WCr2PtN (space group No. 123), neutral platinum vacancy, 40-atom simulation cell, with respect to the elemental phases by PBEsol → formation energy 2.8 eV
FeNi5P (space group No. 123), neutral nickel vacancy (11-fold site), 28-atom simulation cell, with respect to the elemental phases by MACE-MPA-0 (machine-learned potential) → formation energy 1.4 eV
YCo2Si2 (space group No. 139), neutral cobalt vacancy, 25-atom simulation cell, with respect to the elemental phases by HSE06 (remark: doubtful: it includes the strain energy of another functional's geometry) → formation energy 1.7 eV
Sn3Ge9Si2 (space group No. 1), neutral silicon vacancy (site 2 of 2), 28-atom simulation cell, with respect to the elemental phases by HSE06 (remark: doubtful: it includes the strain energy of another functional's geometry) → formation energy 2.1 eV
SrRh6As4 (space group No. 187), neutral antisite arsenic on the rhodium sublattice (12-fold site), 33-atom simulation cell, with respect to the elemental phases by HSE06 (remark: doubtful: it includes the strain energy of another functional's geometry) → formation energy 2.7 eV
Ni8Sn2Sb (space group No. 71), neutral nickel vacancy (10-fold site), 33-atom simulation cell, with respect to the elemental phases by r²SCAN → formation energy 0.4 eV
Sc2Al3N5 (space group No. 44), neutral nitrogen vacancy (next to 3 Al and 1 Sc), 50-atom simulation cell, with respect to the elemental phases by r²SCAN → formation energy 5.1 eV
NbMo3S4Se4 (space group No. 187), neutral selenium vacancy (next to 3 Mo), 36-atom simulation cell, with respect to the elemental phases by rVV10 → formation energy 2.7 eV
Ga2AlBAs4 (space group R3m), neutral Al vacancy, 72-atom cell, from the pure elements by PBEsol (remark: doubtful) → formation energy 2.5 eV
SrAg7Zn5 (space group No. 5), neutral interstitial silver, 26-atom simulation cell, with respect to the elemental phases by HSE06 (remark: doubtful: it includes the strain energy of another functional's geometry) → formation energy 2.0 eV
Sr2NiSi3 (space group No. 25), neutral antisite silicon on the nickel sublattice, 24-atom simulation cell, with respect to the elemental phases by MS1 (remark: doubtful: it includes the strain energy of another functional's geometry) → formation energy 0.6 eV
Ga7PAs6 (space group Cm), neutral Ga vacancy (site 6 of 7), 42-atom cell, from the pure elements by SOGGA (remark: doubtful: it includes the strain energy of another functional's geometry) → formation energy 3.1 eV
Ga4N3As (space group No. 31), neutral nitrogen vacancy (site 2 of 3), 32-atom simulation cell, with respect to the elemental phases by HSE06 (remark: doubtful: it includes the strain energy of another functional's geometry) → formation energy 3.1 eV
NbOBr3 (niobium(V) oxybromide) (space group No. 113), neutral bromine vacancy (1-fold site), 40-atom simulation cell, with respect to the elemental phases by vdW-DF-C09 (remark: doubtful: it includes the strain energy of another functional's geometry) → formation energy 2.5 eV
MnZnCr4S8 (space group No. 216), neutral sulfur vacancy (next to 3 Cr and 1 Zn), 28-atom simulation cell, with respect to the elemental phases by r²SCAN → formation energy 3.9 eV
Sr6RhGa2 (space group P31m), neutral Ga vacancy, 27-atom cell, from the pure elements by PBEsol → formation energy 1.1 eV